| Compound | Symmetry | Case | Method | Remark | Result |
|---|---|---|---|---|---|
| InSc6N7 | I4/mmm, No. 139 | - | DFT (PBEsol) | - | second-order elastic constant C33 380.4 GPa; second-order elastic constant C44 153.5 GPa; Voigt-Reuss-Hill Poisson ratio ν_VRH 0.208 |
| InNa3P2O8 | C2/m, No. 12 | Ge_P, 1 in 8 | r2SCAN0 | - | theoretical occupied-unoccupied gap 3.679 eV; total magnetization of the cell 1 μB; maximum local spin moment 0.795 μB |
| GaZn4Ca5(101) slab | P4/mmm, No. 123 | 10.6 Å film | N12 | - | E_vac − EF 2.83 eV |
| CsHSe(110) slab | P21/m, No. 11 | 10.8 Å film | DFT (PBEsol) | - | surface energy γ 0.09 J m⁻² |
| Au2Al | Cmc21 | (010) surface, 17.7 Å film | HISS | - | E_vac − EF 4.79 eV |
| SnTi3O8 | P2, No. 3 | - | DFT (r2SCAN) | - | volume per atom 10.7 Å3/atom |
| Cu2In2Se3S | C2 | - | TM | doubtful: it includes the strain energy of another functional's geometry | formation energy -0.38 eV per atom |
| Ta2Rh | I4/mcm | (100) surface, 12.5 Å film | DFT (PBEsol) | - | E_vac − EF 4.15 eV |